DFT results

[HSE06] NaPbRhF6 (P42nm): calculated least direct gap = 4.09 eV, calculated band gap with spin-orbit coupling = 3.83 eV, calculated least direct gap with spin-orbit coupling = 3.90 eV